{"compound": "GaPtV6", "space_group": "Pm-3, no. 200", "system": "Sn substitutional on Ga (Sn_Ga), on 1 of 4 sublattice sites", "method": "DFT-r2SCAN", "density of states within about 0.4 eV of the Fermi level [states/eV per atom]": 1.127}
{"compound": "La2Co2Si", "space_group": "R-3m", "system": "Mn substituting for Co, 1 in 14", "method": "DFT-r2SCAN", "density of states within about 0.4 eV of the Fermi level [states/eV per atom]": 0.885, "spin polarisation near the Fermi level [%]": -12.18, "net spin moment of the cell [μB]": 10.82, "largest spin moment on one atom [μB]": 3.129}
{"compound": "1T-NbSe2", "space_group": "P-3m1", "system": "Ni substituting for Nb, 25% Ni", "method": "r²SCAN+rVV10", "lattice constant a [Å]": 3.521, "lattice constant c [Å]": 6.140, "mean distance from the doped site to its 6 nearest neighbours [Å]": 2.491, "change in volume per atom [%]": -0.678}
{"compound": "(110)-oriented Ni2PtRu surface", "space_group": "P4/mmm, no. 123", "system": "thickness t = 5.6 Å", "method": "DFT-r2SCAN", "work function [eV]": 5.08}
{"compound": "BaCuSbTe3", "space_group": "P21/m, no. 11", "method": "SevenNet-0 (machine-learned potential)", "shear modulus (Hill average) [GPa]": 12.75, "Young's modulus (Hill average) [GPa]": 33.49, "Poisson's ratio (Hill average)": 0.313, "longitudinal speed of sound in a polycrystal [km/s]": 2.849, "transverse speed of sound in a polycrystal [km/s]": 1.486, "elastic Debye temperature [K]": 153.1}
{"compound": "ordered Cu2Zn0.5Cd0.5O4", "space_group": "F-43m, no. 216", "method": "SevenNet-l3i5 (machine-learned potential)", "volume [Å³/atom]": 11.2}
{"compound": "Cl2HgO2PbSn", "space_group": "Cm, no. 8", "method": "DFT (LDA)", "remark": "doubtful: it includes the strain energy of another functional's geometry", "formation energy [eV/atom]": -1.17}
{"compound": "Ge2La3Ni3", "system": "(001) surface slab, approximately 8 Å thick, indexed in the ordered unit cell, with Sc on the outermost La sites", "method": "BLYP", "work function [eV]": 3.91}
{"compound": "BiF2O2Y", "space_group": "P-4m2, no. 115", "method": "BLYP", "calculated widest gap near the Fermi level [eV]": 2.243, "calculated gap between filled and empty levels [eV]": 2.243}
{"compound": "(100)-oriented HfNb2Si2 surface", "space_group": "P4/mbm, no. 127", "system": "thickness t = 3.4 Å", "method": "vdW-DF-C09", "density of states within about 0.2 eV of the Fermi level [states/eV per atom]": 1.541}
{"compound": "Mg6ZnO7", "space_group": "I4/mmm", "system": "Ag substituting for Mg (site 3 of 3), 16.7% Ag", "method": "TASK", "calculated widest gap near the Fermi level [eV]": 0.718, "calculated gap between filled and empty levels [eV]": 0.000}
{"compound": "HfPtSi", "space_group": "P21/m, no. 11", "system": "neutral vacant Pt site (Va_Pt) (next to 6 Hf, 2 Pt and 4 Si), 36-atom supercell", "method": "DFT-PBEsol", "density of states within about 0.4 eV of the Fermi level [states/eV per atom]": 0.322}
{"compound": "Cu4NiPt4", "system": "(001) surface slab, approximately 7 Å thick, indexed in the ordered unit cell, with Li on the outermost Cu sites", "method": "WC", "density of states within about 0.2 eV of the Fermi level [states/eV per atom]": 0.911}
{"compound": "Al9BaNi2", "space_group": "P6/mmm, no. 191", "system": "Ag substitutional on Ni (Ag_Ni), on 1 of 4 sublattice sites", "method": "DFT-r2SCAN", "lattice constant a [Å]": 8.013, "lattice constant c [Å]": 3.991, "mean distance from the doped site to its 9 nearest neighbours [Å]": 2.606, "change in volume per atom [%]": 3.644}
{"compound": "GeLaTa", "system": "(100) surface slab, approximately 8 Å thick, indexed in the ordered unit cell, with Ce on the outermost La sites", "method": "HISS", "net magnetic moment [μB/atom]": 0.22}
{"compound": "ZrCoSi", "space_group": "P21/m", "system": "(010) surface, 3.8 Å film", "method": "SG4", "density of states within about 0.2 eV of the Fermi level [states/eV per atom]": 0.744}